[HSE06+D3] triclinic AgAuN4Te2 in P-1, ε_[010] = +1.5%, uniaxial: longest Te–neighbour distance in the first coordination sphere = 2.679 Å, mean strain normal to the load axis = -0.638 %
[r²SCAN] orthorhombic Sc2HfTe4 in Cmmm: longest Te–neighbour distance in the first coordination sphere = 2.950 Å
[r²SCAN] monoclinic RhCuTe4 in P2/m, at 4 gigapascals: longest Te–neighbour distance in the first coordination sphere = 2.912 Å, volume change = -9.015 %
[r²SCAN] ZnAl2SeTe3 in P1, -1.5% uniaxial strain along [001]: longest Te–neighbour distance in the first coordination sphere = 2.659 Å, mean strain normal to the load axis = 0.391 %
[r²SCAN] monoclinic Cu2CdGeSeTe3 in Cm, (001) plane strained biaxially by -1.5%: longest Te–neighbour distance in the first coordination sphere = 2.828 Å, lattice strain perpendicular to the (001) planes = 1.869 %
[r²SCAN] orthorhombic Cu2SnTe3 in Imm2, (001) plane strained biaxially by +0.8%: longest Te–neighbour distance in the first coordination sphere = 2.869 Å, lattice strain perpendicular to the (001) planes = -0.947 %
[r²SCAN] CdZnHg2STe3 in Amm2, -0.8% biaxial strain in the (001) plane: longest Te–neighbour distance in the first coordination sphere = 2.846 Å, lattice strain perpendicular to the (001) planes = 1.068 %
[r2SCAN+rVV10] monoclinic ordered WSe0.25Te1.75 in Cm, ε_[001] = +1.6%, uniaxial: longest Te–neighbour distance in the first coordination sphere = 2.751 Å, mean strain normal to the load axis = -0.302 %
[r²SCAN] orthorhombic Rb4Au4Se2TeS in Imm2, at 4 gigapascals: longest Te–neighbour distance in the first coordination sphere = 2.572 Å, volume change = -16.07 %
[r²SCAN] monoclinic Cu2Al2SeSTe2 in C2, ε_[010] = +3%, uniaxial: longest Te–neighbour distance in the first coordination sphere = 2.605 Å, mean strain normal to the load axis = -1.032 %